First-principles data

According to r2SCAN, the (10-11) face of rhombohedral Mo2 V2 W1 (space group R-3m) (d_slab = 3.6 Å) has a DOS near E_F (about ±0.2 eV) of 1.430 states/eV per atom.

At the LDA level, D019 Ti3Sn (space group P63/mmc) shows a DOS near E_F (about ±0.4 eV) of 1.274 states/eV per atom.

At the vdW-DF-C09 level, a two-dimensional (2D) nanosheet of rhombohedral Br2 Se1 Sr2 (space group R-3m) (2-layer) shows an electron affinity χ of 3.18 eV.

At the LDA level, a neutral nickel antisite on the silicon site in orthorhombic TiNiSi (24-atom supercell) shows a DOS near E_F (about ±0.4 eV) of 0.723 states/eV per atom.

According to DSH, monoclinic Au1 Cl4 K1 (space group P21/c) (remark: doubtful) has a computed maximum bandgap in the neighbourhood of the Fermi energy of 4.238 eV.

According to BEEF-vdW, silicon-site chlorine in C40 CrSi2 (space group P6222) (substituted fraction x = 1/18) has an energy of substitution of 4.45 eV.

According to PBEsol, a (111) film of Ag3ZnIn8 (about 11 Å thick, with Al for the outermost In) (remark: doubtful) has a DOS near E_F (about ±0.2 eV) of 0.373 states/eV per atom.

According to MACE-MPA-0 (machine-learned potential), antimony-site germanium in monoclinic Cl6 Li1 Sb1 Tl2 (space group C2/m) (substituted fraction x = 1/4) has an energy of substitution of 0.37 eV.